Simulation summary

With hybrid DFT (HSE06), we obtain for a Si atom (bonded to 1 H at 1.70 Å and 4 Si at 2.32 to 2.46 Å; bonded to the added H; 7.9 Å into the Si from the interface) at interstitial H (charge -1; 9.0 Å into the Si from the interface) in a stack of SiO2 on Si(001) under 1.5% biaxial compression (remark: one small model of the interface) a Si IAO charge (ground state) of 0.08 e.